Calculated properties

According to ωB97X-D3(BJ), gaseous RuH(iPr-amd)(CO)2 (name: dicarbonyl(N,N'-diisopropylacetamidinato)hydridoruthenium) has a Hirshfeld partial charge on ruthenium of 0.34 e, a q_Hirshfeld(terminal H on central Ru) of -0.05 e, a Hirshfeld charge summed over the N,N'-diisopropylacetamidinato ligand of -0.14 e and a Hirshfeld charge on each CO ligand of -0.08 e.